Computed values

## InGeSe3 [P-31m, No. 162], at 300 K
r2SCAN+rVV10 results
cubic-to-harmonic force ratio in percent at classical thermal displacements: 17
4ph percentage of the scattering rate of heat-carrying modes: 6
off-diagonal contribution to lattice thermal conductivity in percent: 4

## FePd5 [Cmmm, No. 65]
r2SCAN meta-GGA results
remark: without LO-TO splitting
highest phonon wavenumber at q = 0 (without LO–TO splitting): 218 cm^-1